perovskite SrZrO3 with 1 Zr replaced by In and 1 O by F in a supercell of 8 formula units, minimum-energy configuration among those sampled, fully optimized, P1 symmetry, a ≤ b ≤ c in pseudocubic notation | DFT-LDA (remark: not checked against measurements; includes local shifts around the defects) | average Zr polar off-centering along a: 0.001 angstrom | average Zr polar off-centering along b: 0.006 angstrom | mean Zr polar displacement ⟨u_c⟩: 0.018 angstrom | ionic polarization calculated from formal charges: 1.5 μC cm⁻²
perovskite SrZrO3 with 2 substitutional In_Zr and 1 V_O in 8 formula units, lowest-energy configuration found, zero stress, space group Pm, pseudocubic axes with a ≤ b ≤ c | DFT (PBEsol) (remark: not checked against measurements; includes local shifts around the defects) | average Zr polar off-centering along a: 0.000 angstrom | average Zr polar off-centering along b: 0.022 angstrom | mean Zr polar displacement ⟨u_c⟩: 0.025 angstrom | ionic polarization calculated from formal charges: 2.9 μC cm⁻²